When Si: the Si(001) surface with 2 P and 4 H added, structure 9951cd is calculated with r2SCAN, the energy relative to the initial configuration is -0.39 eV.
When HfO2: monoclinic HfO2 with 1 C and 2 F added, structure f1b87f is calculated with PBEsol, the energy relative to the initial configuration is -3.00 eV.